Computed values

[r2SCAN] BaRhAl4Si2 [P4/mmm] (remark: metallic, and in good metals electrons carry most of the heat): κe (Wiedemann–Franz, 300 K) = 25 W/m-K, bulk modulus divided by modulus of rigidity = 1.63, P-wave velocity VP = 6.14 km/s, transverse sound velocity = 3.57 km/s, mean sound speed = 3.96 km/s, Debye temp. = 441 K, κ_min = 1.0 W/m-K